Q: What does GGA-PBEsol give for CuZnS2O8 (C2/m) (under biaxial strain of +2.25% in the (001) plane)?
A: The net spin moment is 0.1 μ_B/atom.

Task: estimate the MS2 result for Ga2Se2Te (I41md) (under biaxial strain of -0.5% in the (100) plane).
Answer: mh* (harmonic average over directions) 0.501 m0, energy difference ΔE with respect to the unstrained lattice 0.354 meV atom⁻¹ and ⟨σ∥⟩ (tension positive) -0.279 GPa

Task: estimate the N12-SX result for 1T-SnSe2 (under biaxial strain of -0.75% in the (10-10) plane).
Answer: computed smallest direct gap 1.913 eV and mh* (harmonic average over directions) 0.415 m0
Measurements on unstrained SnSe2 (CdI2 type, P-3m1) find a smallest direct gap of 1.62 eV (single crystal, 300 K, forbidden direct transitions, optical absorption edge).

Q: What does r2SCAN meta-GGA give for GeCO4 (I-4)?
A: The shear modulus (VRH average) is 40.44 GPa, the Hill-averaged Young's modulus is 100.7 GPa, the second-order elastic constant C11 is 123.4 GPa, the second-order elastic constant C12 is 7.63 GPa and the second-order elastic constant C13 is 58.36 GPa.